At the PBEsol level, Ga6PAs2Sb3 (P3m1) (remark: without LO-TO splitting) shows a highest Γ-point phonon frequency of 344 1/cm.
At the MACE-MPA-0 (machine-learned potential) level, K2NbRuO6 (Fm-3m) (remark: without LO-TO splitting) shows a highest Γ-point phonon frequency of 788 1/cm.
According to PBEsol, CsRbMgSe2 (I-4m2) (remark: without LO-TO splitting) has a highest Γ-point phonon frequency of 201 1/cm.
At the vdW-DF2 level, AgH4WNS4 (I-4) (remark: without LO-TO splitting) shows a highest Γ-point phonon frequency of 3185 1/cm.
At the PET-OMAD-S (machine-learned potential) level, Pb3SiGe4 (R3m) (with the lattice vectors of Sn3SiGe4) (remark: without LO-TO splitting) shows a highest Γ-point phonon frequency of 371 1/cm.
At the PET-MAD-S 1.6 (machine-learned potential) level, SrN6 (Fddd) (at 2.5 GPa) (remark: without LO-TO splitting) shows a highest Γ-point phonon frequency of 2191 1/cm.
At the r2SCAN level, ordered CuZn0.5Cd0.5VO4 (C2/m) (biaxially strained by +3% in the (001) plane) (remark: without LO-TO splitting) shows a highest Γ-point phonon frequency of 828 1/cm.
According to r2SCAN, PbCl2 (P21/m) (+1.5% biaxial strain in the (100) plane, other dimensions held) (remark: without LO-TO splitting) has a highest Γ-point phonon frequency of 187 1/cm.
According to PET-OMat-S (machine-learned potential), MoMgZn2 (P4/mmm) (remark: without LO-TO splitting) has a highest Γ-point phonon frequency of 233 1/cm.
According to r2SCAN, CsKTiF6 (P312) (remark: without LO-TO splitting) has a highest Γ-point phonon frequency of 591 1/cm.
According to HSE06, ZrNiZnAl (P-3m1) (remark: without LO-TO splitting) has a highest Γ-point phonon frequency of 320 1/cm.
At the MACE-MPA-0 (machine-learned potential) level, K2SrZn2S4 (C2/m) (remark: without LO-TO splitting) shows a highest Γ-point phonon frequency of 292 1/cm.